Calculated properties

reaction Mo(PhEt)2* + O* → Mo(PhEt)* + cyclo[C(CH2CH3)(O)CHCHCHCHCH]* on Mo(321), PhEt: ethylbenzene
functional: rev-vdW-DF2
remark: this method missed its lab check; close to its periodic image, so may depend on the cell's size; the saddle is only one stage's, and another may be higher; DFT didn't follow the whole path
activation barrier from the separately adsorbed reactants: 2.32 eV

conversion of adsorbed H2O and adsorbed fluorine into adsorbed HF and adsorbed OH on Ru(0001)
functional: optB88-vdW//rev-vdW-DF2
remark: the same calculation in rev-vdW-DF2 missed its lab check; a lower minimum lies just before the saddle
activation barrier from the separately adsorbed reactants: 0.30 eV